DFT results

reaction NiO(EtCp)* → NiO* + (EtCp)* on Ni(111) by harmonic transition-state theory on RPBE//rev-vdW-DF2 (remark: the saddle has no imaginary mode on a rigid slab; close to its periodic image, so may depend on the cell's size; DFT didn't follow the whole path) => log10 of the forward rate constant in s⁻¹ at 200 °C -0.9, log10 of the forward rate constant in s⁻¹ at 300 °C 1.4, log10 of the forward rate constant in s⁻¹ at 400 °C 3.0, log₁₀(k_−1/s⁻¹), reverse step, per site with θ = 1 for each reacting adsorbate, T = 300 °C 8.1
Si(001)-(2×1):Cl with a single C atom directly beneath the reaction site, reaction SiH4(g) + Cl* → H* + SiH3Cl(g) (exchange with a surface group; the two bonds swap partners) at a surface Si atom, 2.36 nm² simulation cell by transition-state theory on HSE06-D3(BJ)//r²SCAN+rVV10 (remark: not checked against measurements) => log₁₀ of the rate of crossing the barrier from the gas, per free site, in s⁻¹, at p = 1 Torr and T = 400 °C -7.4, log₁₀ of the rate of crossing the barrier from the gas, per free site, in s⁻¹, at p = 1 Torr and T = 600 °C -5.1, log₁₀ of the rate of crossing the barrier from the gas, per free site, in s⁻¹, at p = 1 Torr and T = 800 °C -3.6, log₁₀ of the rate of crossing the barrier from the gas, per free site, in s⁻¹, at p = 1 Torr and T = 1000 °C -2.5
bare (100) surface of MgO, etch step CF3I(g) → CF3 (on 2 Mg and 1 O) + I (on 2 Mg) (CF3I breaking its C-I bond), lateral cell size: 1.41 nm² by transition-state theory on rev-vdW-DF2//r²SCAN+rVV10 (remark: not checked against measurements; a lower path may exist) => base-10 logarithm of the reaction rate in s⁻¹ per unoccupied site, starting from the gaseous reactant at 1 Torr and 25 °C -27.8, base-10 logarithm of the reaction rate in s⁻¹ per unoccupied site, starting from the gaseous reactant at 1 Torr and 250 °C -15.3, base-10 logarithm of the reaction rate in s⁻¹ per unoccupied site, starting from the gaseous reactant at 1 Torr and 600 °C -8.4, log₁₀[k(25 °C)/s⁻¹] for reaction from the adsorbed complex -21.1, log₁₀[k(250 °C)/s⁻¹] for reaction from the adsorbed complex -6.6, log₁₀[k(600 °C)/s⁻¹] for reaction from the adsorbed complex 1.1
clean (0001) facet of Ru, H2O adsorbed on a full inhibitor layer of (dimethylamino)trimethylsilane (bound by SiMe3(NMe2) → SiC5H14N* + ½ H2; 1.9 per nm²), 1.57 nm² surface unit cell, gas-phase pressure of 10 Pa by transition-state theory on rev-vdW-DF2//r²SCAN+rVV10 (remark: r2SCAN+rVV10 missed its lab check on layers' densities and losses) => log10(equilibrium coverage) of the molecularly adsorbed species at 250 °C, as a fraction of sites and with reactions neglected -8.4
the gas-phase ion-pair formation e⁻ + GeH3(NEtMe) → GeH2(NEtMe)⁺ + H⁻ + e⁻ by ωB97M-V//ωB97X-D3(BJ) (remark: not checked against measurements) => thermochemical threshold at 0 K 8.94 eV
third transition state in the aqueous cleavage of the Si-Si bond of Si(SiH3)(NH2)(OH)-SiH3 (a cluster model of silicon with nitrogen) by OH⁻, 3 further explicit waters, etchant at 1 mol/L, associative path; at this point: H transfer by B3LYP-D4/C-PCM => d(Si–Si) for the bond to the leaving group 4.112 angstrom, abs(ν_imag) 1101 cm⁻¹
alpha-Al2O3 in R-3c, Ge on Al's site, charge 0, spin 1/2, about C3 symmetry, nucleus: Al with 6 O at 1.86 to 1.97 Å, 2.75 Å from the atom with the most spin by HSE06 (remark: this charge is never the stable one) => e²qQ/h of ²⁷Al 2.35 MHz, EFG asymmetry parameter η 0.00, net spin within the atom's Voronoi cell -0.001 electrons, net p-electron spin within the atom's projector augmented-wave sphere -0.001 electrons
SiF3I adsorbed on Co/Si-terminated CoSi(100) by optB88-vdW//rev-vdW-DF2 (remark: the same calculation in rev-vdW-DF2 missed its lab check on binding energies) => harmonic Gibbs free energy of adsorption at 10 Pa and 200 °C 0.44 eV, harmonic Gibbs free energy of adsorption at 10 Pa and 300 °C 0.69 eV, harmonic Gibbs free energy of adsorption at 10 Pa and 400 °C 0.92 eV
elementary step *NiCl → *Ni + *Cl on the Si-terminated (111) surface of NiSi2 by harmonic transition-state theory on r²SCAN+rVV10//rev-vdW-DF2 (remark: the same calculation in rev-vdW-DF2 missed its lab check on barriers) => log10 of the forward rate constant in s⁻¹ at 200 °C -0.1, log10 of the forward rate constant in s⁻¹ at 300 °C 2.1, log10 of the forward rate constant in s⁻¹ at 400 °C 3.7, log₁₀(k_−1/s⁻¹), reverse step, per site with θ = 1 for each reacting adsorbate, T = 300 °C -0.1
clean Si(111)-(2×2) adatom reconstruction, reaction Si2H6(g) → SiH3* + SiH3* (dissociative adsorption; SiH3 goes to the Si adatom and SiH3 to the Si rest atom) at an adatom and the nearest rest atom (bare Si and bare Si), 1.54 nm² simulation cell by transition-state theory on r²SCAN+rVV10 (remark: this method missed its lab check on barriers) => lg(k/s⁻¹), adsorbed state → TS, at 800 °C 9.2, lg(k/s⁻¹), adsorbed state → TS, at 1000 °C 9.6
clean (111) facet of Cu, reaction HfCl4 → HfCl3* + Cl* at a full inhibitor layer of butyl(dimethylamino)dimethylsilane (bound by SiMe2(nBu)(NMe2) → SiC8H20N* + ½ H2; 1.3 per nm²), less one molecule per cell,, 1.48 nm² surface unit cell, gas-phase pressure of 10 Pa by transition-state theory on r²SCAN+rVV10 (remark: not checked against measurements; with estimated vibrations) => Arrhenius parameter Ea for the rate constant from the adsorbed state at 250 °C 0.16 eV, log10 of the pre-exponential factor for the reaction from the adsorbed state in s⁻¹ at 250 °C 13.1, log10(k/s⁻¹) from the adsorbed state at 250 °C 11.6, log10 of the backward rate constant (s⁻¹) at 250 °C 11.7, log10 of the forward rate per site in s⁻¹ at 250 °C, ignoring the reverse reaction 4.1
β-Si3N4(0001) with OH and NH coverages of 6.0 and 6.0 nm⁻², etch step (*N)2(*NH)Si(OH) + HCl(g) → (*N)(*NH)SiCl(OH) + *NH (HCl breaking the Si-N back bond (to *N)), lateral cell size: 1.50 nm² by transition-state theory on HSE06-D3(BJ)//r²SCAN+rVV10 with a CCSD(T) cluster correction (remark: r2SCAN+rVV10 missed its lab check on barriers; the surface is metastable, as it has a lower form) => base-10 logarithm of the reaction rate in s⁻¹ per unoccupied site, starting from the gaseous reactant at 1 Torr and 25 °C -45.7, base-10 logarithm of the reaction rate in s⁻¹ per unoccupied site, starting from the gaseous reactant at 1 Torr and 250 °C -25.1, base-10 logarithm of the reaction rate in s⁻¹ per unoccupied site, starting from the gaseous reactant at 1 Torr and 600 °C -14.0, log₁₀[k(25 °C)/s⁻¹] for reaction from the adsorbed complex -40.8, log₁₀[k(250 °C)/s⁻¹] for reaction from the adsorbed complex -18.1, log₁₀[k(600 °C)/s⁻¹] for reaction from the adsorbed complex -6.0
the gas-phase dissociative ionization e⁻ + SnF(dmamp) → Sn(dmamp)⁺ + F + 2 e⁻, dmamp: 1-dimethylamino-2-methyl-2-propoxo by PBE0-D3(BJ)//ωB97X-D3(BJ) (remark: not checked against measurements) => thermochemical threshold at 0 K 10.66 eV
reaction Ru(acac)* + H* → Ru* + Hacac* on Ru/Si-terminated CsCl-type RuSi(110), Hacac: acetylacetone (enol), acac: acetylacetonate by optB88-vdW//rev-vdW-DF2 (remark: the same calculation in rev-vdW-DF2 missed its lab check; only an estimate, as no saddle converged) => Ea relative to separately adsorbed reactants 1.61 eV
Ga2O3 with an amorphous structure, Ga atom (bonded to 4 O; 3.16 Å from the defect) at an O vacancy (charge 0; the missing O was bonded to 3 Ga; nearest metals Ga at 1.3 Å, Ga at 1.7 Å, Ga at 3.0 Å, Ga at 3.2 Å and Ga at 3.3 Å) by HSE06 on r²SCAN geometries (remark: such values missed their lab check; a learned potential made the glass; includes a lasting rearrangement of the glass) => C_Q(⁷¹Ga) 19.6 MHz
H-covered Si0.5Ge0.5(001)-2×1, reaction H* + H* → H2(g) (recombinative desorption) at the two atoms of one dimer (Si-H and Si-H), 2.46 nm² simulation cell by transition-state theory on rev-vdW-DF2//r²SCAN+rVV10 (remark: r2SCAN+rVV10 missed its lab check on barriers; one random arrangement of the alloy) => log10 of k in 1/s for the activated step at a temperature of 400 °C -4.5, log10 of k in 1/s for the activated step at a temperature of 600 °C -0.4, log10 of k in 1/s for the activated step at a temperature of 800 °C 2.2, log10 of k in 1/s for the activated step at a temperature of 1000 °C 4.0
a free-standing (100) film of 6 cation layers cut from polar orthorhombic (Pca21) HfO2, polar axis c, at -3% biaxial strain, bare by r²SCAN on r²SCAN+rVV10 geometries (remark: not checked against measurements) => surface energy σ (mean of both faces, relative to the equally strained crystal) 1.7 J m⁻², total energy referenced to the zero-strain bulk monoclinic phase (space group P21/c) 591.5 meV per cation, energy of the equally strained parent crystal relative to the unstrained bulk monoclinic (P21/c) phase 159.0 meV per cation, abs(E_vac(top face) − E_vac(bottom face)) 0.00 eV
[Cu(C2H8N2)2]+ in water, distorted tetrahedral, singlet, ligand bound by 4 amine N; ligand, in any protonation state: ethylenediamine by ωB97M-V/SMD//B3LYP-D4 with no outer waters => lowest Wiberg bond order from Cu to the ligand's amine N 0.13, highest Wiberg bond order from Cu to the ligand's amine N 0.14
amorphous InGaZnO4 with a low mass density of 5.53 g cm⁻³, O atom (bonded to 3 In; 2.91 Å from the defect) at an O vacancy holding one H (charge +1; as H on metal; the missing O was bonded to 3 In and 1 Ga; nearest metals Ga at 1.9 Å, In at 2.2 Å, In at 2.4 Å, In at 2.6 Å and Zn at 3.3 Å) by r2SCAN (remark: not checked against measurements; a learned potential made the glass; includes a lasting rearrangement of the glass; without the cell's charged background, about 0.2 eV higher per unit of positive charge; with the core hole its sign may differ) => O 1s BE shift (initial state only) vs. mean O BE of the defect-free film -0.36 eV, defect-induced initial-state shift in the O 1s binding energy of the same atom 0.04 eV
Mo(NO)_ads → Mo_ads + NO_ads on molybdenum (110) by optB88-vdW//rev-vdW-DF2 (remark: the same calculation in rev-vdW-DF2 missed its lab check; a ligand is bound by another atom than usual) => reaction barrier measured from the adsorbed reactant 0.53 eV
Sn(NEtMe)4 adsorbed on α-cristobalite SiO2(101) with 4.9 single silanols per nm², coverage 0.61 per nm², intact by r²SCAN+rVV10 => net atoms-in-molecules (Bader) charge on the adsorbate 0.18 e, adsorption-induced change in vacuum level, ΔE_vac -1.07 eV
Al2Ti in Cmmm, Ti on Al's site paired with one Al vacancy, with the a axis shorter than b by RPBE (remark: not checked against measurements; uses lower magnetic states in which it wasn't relaxed) => complex binding energy (Al vacancy and Ti on Al's site, energy cost of separating the pair) 0.15 eV
gas-phase reaction InCp → In + Cp by ωB97M-V//PBE0-D3(BJ) (remark: not checked against measurements; spin-orbit coupling is treated only roughly) => bond-breaking enthalpy at 298 K 307.9 kJ mol⁻¹, free energy change ΔG for the reaction at 298 K, 1 bar 264 kJ mol⁻¹, free energy change ΔG for the reaction at 500 K, 1 bar 235 kJ mol⁻¹, free energy change ΔG for the reaction at 700 K, 1 bar 206 kJ mol⁻¹
GeO2 in P42/mnm, slip along [001] on the (110) plane, d = 0.70 Å between the atomic planes on either side of the cut by HSE06 on r²SCAN geometries (remark: not checked against measurements) => unstable SFE with both in-plane and out-of-plane relaxation 1913 mJ/m²
CF2_ads on iridium (111) by rev-vdW-DF2 (remark: this method missed its lab check) => formation energy referenced to gas-phase HF, CH4 and H2 1.85 eV
gas-phase abstraction from In(CH3)3 by atomic hydrogen to form In(CH2)(CH3)2 and H2 by PW6B95-D3(BJ)//ωB97X-D3(BJ) => enthalpy of reaction at 298 K -13.3 kJ mol⁻¹
[Ni(C2H2N3)(H2O)5]+ in water, octahedral, triplet, ligand bound by 1 ring N; ligand, in any protonation state: 1,2,4-triazole by ωB97M-V/SMD//B3LYP-D4 with 12 explicit outer waters => total IAO charge on the outer water molecules 0.26 e
TiB in Pnma by r2SCAN (remark: not checked against measurements) => Fermi surface area (both spin channels included) 29.1 Å⁻², average carrier speed at the Fermi level 4.30 ×10⁵ m/s, DOS at EF 0.455 states/(eV atom)
gas-phase silylation Ru(EtCp)2 + SiH4 → Ru(EtCp)(SiH3) + EtCpH, EtCpH: 1-ethylcyclopentadiene by ωB97M-V//ωB97X-D3(BJ) => Eckart transmission coefficient for the highest-energy transition state at 100 °C 1, Eckart transmission coefficient for the highest-energy transition state at 200 °C 1, Eckart transmission coefficient for the highest-energy transition state at 300 °C 1, Eckart transmission coefficient for the highest-energy transition state at 400 °C 1
rutile TiO2 with 2 Al for Ti and 1 O vacancy in 8 formula units, lowest arrangement found, (110) film clamped to the lattice of MoO2, space group P1, the ideal rutile cell's axes a ≤ b by PBEsol (remark: not checked against measurements; the cell is polar, so this may be a frozen ferroelectric's response; undoped rutile TiO2 comes out much too soft; includes local shifts around the defects) => polarization estimated from nominal ionic charges 11.6 μC/cm²
W in Im-3m, Ru impurity by PBEsol on r²SCAN geometries (remark: the same calculation in r2SCAN missed its lab check on differences between solutes) => activation energy for vacancy-mediated diffusion at equilibrium, referenced to the most stable site 4.58 eV
gas-phase dissociative ionization e⁻ + NsBu2 → CH3CHNCH(CH3)CH2CH3 + C2H5⁺ + 2 e⁻, parent molecule: di-sec-butylaminyl radical by r²SCAN-D4//ωB97X-D3(BJ) (remark: not checked against measurements) => thermochemical threshold at 0 K 9.02 eV